## Cs2ThBrCl5 in I4mm
r2SCAN+rVV10 results
DOS-weighted average of E − E_VBM over occupied Br 4p states: -0.62 eV
occupation n_3p per Cl atom: 5.5
DOS-weighted average of E − E_VBM over occupied Cl 3p states: -1.29 eV

## Ga2Se2S in Cc
r²SCAN results
DOS-weighted average of E − E_VBM over occupied S 3p states: -1.98 eV

## Cs2CdTiS4 in Fddd
r2SCAN+rVV10 results
DOS-weighted average of E − E_VBM over occupied S 3p states: -1.57 eV

## Tl2YUS4 in P2/m
r2SCAN+rVV10 results
DOS-weighted average of E − E_VBM over occupied U 5f states: -0.72 eV
occupation n_3p per S atom: 4.6
DOS-weighted average of E − E_VBM over occupied S 3p states: -4.08 eV

## low-temperature argyrodite Cu8GeS6
r²SCAN results
DOS-weighted average of E − E_VBM over occupied S 3p states: -4.57 eV

## BaGdAgTe2Se in Cmcm
r2SCAN+rVV10 results
DOS-weighted average of E − E_VBM over occupied Se 4p states: -2.73 eV

## K2PbHgI6 in P1
r2SCAN+rVV10 results
DOS-weighted average of E − E_VBM over occupied Hg 5d states: -6.24 eV
occupation n_5p per I atom: 5.5
DOS-weighted average of E − E_VBM over occupied I 5p states: -1.34 eV

## CsSbTe2 in P2_1/c
r2SCAN+rVV10 results
DOS-weighted average of E − E_VBM over occupied Te 5s states: -10.35 eV
occupation n_5p per Te atom: 4.6
DOS-weighted average of E − E_VBM over occupied Te 5p states: -1.70 eV

## K2AuTaSe4 in Fddd
r2SCAN+rVV10 results
DOS-weighted average of E − E_VBM over occupied Se 4p states: -2.32 eV

## CsYMnSe3 in Cmcm
r2SCAN+rVV10 results
DOS-weighted average of E − E_VBM over occupied Se 4p states: -1.94 eV

## CaAgBiCl6 in P-31c
r2SCAN+rVV10 results
DOS-weighted average of E − E_VBM over occupied Cl 3p states: -2.36 eV

## K3Ce2TiS6 in C2/m
r2SCAN+rVV10 results
DOS-weighted average of E − E_VBM over occupied Ti 3d states: -2.69 eV
occupation n_3p per S atom: 4.9
DOS-weighted average of E − E_VBM over occupied S 3p states: -3.30 eV

## TlVI3 in C2/c
r2SCAN+U+rVV10 results
DOS-weighted average of E − E_VBM over occupied I 5p states: -2.20 eV

## K2TeI2Cl4 in I4/m
r2SCAN+rVV10 results
DOS-weighted average of E − E_VBM over occupied I 5p states: -1.39 eV
occupation n_3p per Cl atom: 5.5
DOS-weighted average of E − E_VBM over occupied Cl 3p states: -2.45 eV

## K2SrPbBr6 in P21/c
r2SCAN+rVV10 results
DOS-weighted average of E − E_VBM over occupied Br 4p states: -1.28 eV

## Rb2KWCl8 in P-1
r2SCAN+U+rVV10 results
DOS-weighted average of E − E_VBM over occupied Cl 3p states: -2.07 eV